Ga2AlN3 in P3m1, No. 156 (P3m1 order with 17% unlike pairs) was studied in revPBE (remark: doubtful: it includes the strain energy of another functional's geometry), where its E_rel (reference: P3m1 ordering, 33% unlike pairs) equals -0.945 meV atom⁻¹.

ordered Mg0.5Zn0.5O in P3m1, No. 156 (P3m1 order with 17% unlike pairs) was studied in PBEsol+D3(BJ) (remark: doubtful: it includes the strain energy of another functional's geometry), where its E_rel (reference: P3m1 ordering, 33% unlike pairs) equals 2.208 meV atom⁻¹.

Within r²SCAN+rVV10, In3P2As in P63mc, No. 186 (remark: doubtful: it includes the strain energy of another functional's geometry) is found to have an E_rel (reference: P3m1 ordering, 33% unlike pairs) of 0.039 meV atom⁻¹.

MgHgZnTe3 in Pm, No. 6 was studied in AM05 (remark: doubtful: it includes the strain energy of another functional's geometry), where its E_rel (reference: P3m1 ordering, 33% unlike pairs) equals 1.362 meV atom⁻¹.

InGaAlP3 in P3m1 (P3m1 order with 17% unlike pairs) was studied in PBE, where its E_rel (reference: P3m1 ordering, 33% unlike pairs) equals -0.379 meV atom⁻¹.

Within SCAN, In2GaAs3 in P63mc, No. 186 (remark: doubtful: it includes the strain energy of another functional's geometry) is found to have an E_rel (reference: P3m1 ordering, 33% unlike pairs) of -0.088 meV atom⁻¹.

ordered Ga0.5Al0.5N in P3m1, No. 156 (P3m1 order with 50% unlike pairs) was studied in LDA (remark: doubtful: it includes the strain energy of another functional's geometry), where its E_rel (reference: P3m1 ordering, 33% unlike pairs) equals 0.292 meV atom⁻¹.

MgZn2O3 in P3m1, No. 156 (P3m1 order with 17% unlike pairs) was studied in rigid-ion Morse (force field), where its E_rel (reference: P3m1 ordering, 33% unlike pairs) equals 0.159 meV atom⁻¹.

Within r2SCAN, NaBiTeSe in P3m1, No. 156 (P3m1 order with 50% unlike pairs) (remark: doubtful: it includes the strain energy of another functional's geometry) is found to have an E_rel (reference: P3m1 ordering, 33% unlike pairs) of 19.51 meV atom⁻¹.

ordered CdS0.5Se0.5 in P3m1, No. 156 (P3m1 order with 50% unlike pairs) was studied in r2SCAN (remark: doubtful: it includes the strain energy of another functional's geometry), where its E_rel (reference: P3m1 ordering, 33% unlike pairs) equals 0.311 meV atom⁻¹.

Within PBEsol+D3(BJ), Zn3S2Se in P3m1, No. 156 (P3m1 order with 17% unlike pairs) is found to have an E_rel (reference: P3m1 ordering, 33% unlike pairs) of -0.078 meV atom⁻¹.

Within r2SCAN, Cd3Se2Te in P3m1 (P3m1 order with 17% unlike pairs) is found to have an E_rel (reference: P3m1 ordering, 33% unlike pairs) of -1.065 meV atom⁻¹.

Within PET-OMAD-S (machine-learned potential), ordered Sn0.25Si0.25Ge0.5 in P3m1, No. 156 (P3m1 order with 17% unlike pairs) is found to have an E_rel (reference: P3m1 ordering, 33% unlike pairs) of -1.394 meV atom⁻¹.

InAlSb2 in R3m was studied in PBEsol, where its E_rel (reference: P3m1 ordering, 33% unlike pairs) equals -1.015 meV atom⁻¹.

Within PBE, CoZnO2 in P3m1, No. 156 (P3m1 order with 17% unlike pairs) (remark: doubtful: it includes the strain energy of another functional's geometry) is found to have an E_rel (reference: P3m1 ordering, 33% unlike pairs) of -7.330 meV atom⁻¹.

Ga3PAs2 in P3m1, No. 156 (P3m1 order with 17% unlike pairs) was studied in GFN1-xTB (tight binding), where its E_rel (reference: P3m1 ordering, 33% unlike pairs) equals 3.102 meV atom⁻¹.